Task: estimate the DFT (PBE) result for Cu5In4S9 (C2).
Answer: calculated band gap 0.00 eV

Q: What does r2SCAN+rVV10 give for BaCoSi2O6 (I4/mmm)?
A: The D_calc is 4.28 g/cc and the cohesive energy Ec is 6.14 eV/atom.

Q: What does rev-vdW-DF2 give for Al2SbAsO6 (R3)?
A: The D_calc is 4.28 g/cc and the E_hull (compound itself excluded from the hull) is 11 meV/atom.

Q: What does DFT (PBE) give for HfNiSi (Pnma)?
A: The ΔEf is -0.89 eV/atom.